Calculated properties

Formula	Symmetry	System	Functional	Remark	Result
a-InGaZnO (In:Ga:Zn = 10:1:1)	-	In atom (bonded to 5 O; 3.79 Å from the defect) at an O vacancy with one H 2.1 Å away (charge -1; as H on metal; the missing O was bonded to 3 In and 1 Zn; the metals nearest to the vacant site are In at 1.6 Å, In at 1.8 Å, Zn at 2.4 Å, In at 2.8 Å and In at 3.5 Å)	DFT-r2SCAN	such values missed their lab check, which had only other elements; a learned potential made the glass; it may ionize in a larger cell; metals trap two of the electrons, and in HSE06 such forms are almost never as stable as charge +1	quadrupole coupling C_Q of ¹¹⁵In -356 MHz; field-gradient asymmetry η 0.55
VSi2	#180	free-standing 1.17 nm diameter [2-1-10] nanowire, 39 atoms per unit cell, composition V13Si26	PBEsol on rescaled r²SCAN geometries	not checked against measurements; partly reconstructed from the ideal cut	excess energy over the bulk crystal (0 K) 0.662 eV/atom; excess energy per nominal surface area (0 K) 2.49 J/m²